First-principles data

r2SCAN+rVV10 run on Re(0001) with 3.8×10¹⁴ cm⁻² F adsorbed on the terrace, etch step *ReF4 + *F → ReF5(g) (the Re is an adatom, and takes F from the terrace), periodic surface cell, 1.05 nm² in area finished: Bader charge of the reacting F atom at the transition state = -0.68 e
r2SCAN+rVV10 run on diamond(111) fully terminated by F, one per top-layer C atom, etch step (*C)3CF + F(g) → (*C)2CF2 + *C• (F• breaking the C-C back bond), periodic surface cell, 0.88 nm² in area finished: Bader charge of the reacting F atom at the transition state = -0.45 e
r2SCAN+rVV10 run on hydroxylated monoclinic ZrO2(001) with 7.5 bridging OH per nm², etch step *Zr + *OH + HF(g) + H2O(g) → *Zr-F + H2O(g) + H2O(g) (HF turning OH into H2O, with H2O as the proton's relay), simulation box with 1.07 nm² in-plane area (remark: charges from the smooth valence density) finished: Bader charge of the reacting F atom at the transition state = -0.78 e
r2SCAN+rVV10 run on fivefold-coordinated site on the α-AlF3 (01-12) surface, ligand transfer F* + Si(CH3)3(NMe2) → NMe2* + SiF(CH3)3, which hands NMe2 to a top Al atom (originally bonded to 5 F), periodic surface cell, 1.92 nm² in area finished: Bader charge of the reacting F atom at the transition state = -0.92 e, Bader charge of the reacting Si atom at the transition state = 2.91 e, Bader charge of the reacting N atom at the transition state = -1.36 e